DFT results

| crystal | space group | case | functional | remark | result |
|---|---|---|---|---|---|
| SO2 | P212121 | at 8 GPa | rVV10 | - | lowest optical phonon at the zone centre (negative if imaginary) 92.39 cm⁻¹ |
| ordered Hf0.5Ti0.5Se2 | P2/m | at 2 GPa | r2SCAN+D3(BJ) | - | longest distance from Hf to its first shell of neighbours 2.633 Å; change in volume -5.165 % |
| GaPd2La | R-3m | on the lattice of LaNi2Ga | r2SCAN-L | - | computed band gap 0.0 eV |
| BGaAlP3 | P3m1 | - | PBEsol on HSE06 bands + SOC | - | electron mobility at 300 K (mean over directions) 136.5 cm²/(V s); electron mobility at 300 K (in the basal plane) 142.1 cm²/(V s); electron mobility at 300 K (along c) 125.3 cm²/(V s); hole mobility at 300 K (mean over directions) 255.2 cm²/(V s); hole mobility at 300 K (in the basal plane) 338.9 cm²/(V s); hole mobility at 300 K (along c) 87.71 cm²/(V s) |
| Al3Cu | P-3m1 | - | revTPSS | - | volume 15 Å³/atom |
| HgLiRbF6 | P312 | on the lattice of KLiHgF6 | HSEsol | - | lowest optical phonon at the zone centre (negative if imaginary) -783.1 cm⁻¹ |
| ordered CaMg1.5Zn0.5 | R-3m | - | r2SCAN+D4 | - | density of states within about 0.2 eV of the Fermi level 0.606 states/eV per atom |
| Zn2K3RbAs2H2 | Pm | -1.2% uniaxial strain along [001] | GW (G0W0@PBEsol) | - | computed smallest direct gap 2.684 eV |
| RuMo2 | I4/mmm | on the lattice of Ta2Ru | BEEF-vdW | - | density of states within about 0.2 eV of the Fermi level 1.434 states/eV per atom; mean Fermi velocity 3.569 10⁵ m/s; Drude plasma energy (mean over directions) 6.298 eV; Drude plasma energy (in the basal plane) 6.571 eV; Drude plasma energy (along c) 5.713 eV; resistivity times mean free path, ρλ (mean over directions) 5.512 10⁻¹⁶ Ω m² |
| ordered Sr0.5Ca0.5Br | R-3m | +3% uniaxial strain along [1-100], other dimensions held | PET-OMat-S (machine-learned potential) | - | lowest optical phonon at the zone centre (negative if imaginary) 30.31 cm⁻¹ |
| IrLiK2Br6 | P-3m1 | - | TM | doubtful | hole mass (harmonic mean over directions) 1.978 m_e |
| Pb4SrSe2S3 | Immm | - | DFT-LDA | doubtful: it includes the strain energy of another functional's geometry | energy of formation -0.9 eV/atom |